First-principles data

Compound, Space group, System, Method, Result
PtTiZr2Si4, Pm, "(001) biaxial strain, ε = +2%", DFT (PBE), density of states N(E) averaged over approximately EF ± 0.2 eV 0.514 states/eV per atom; elastic strain energy 2.582 meV atom⁻¹; mean in-plane stress σ∥ (positive = tensile) 1.269 GPa
Ga9Ni2Sr, P6/mmm, -, DFT (PBE), net spin moment 0.00 μ_B/atom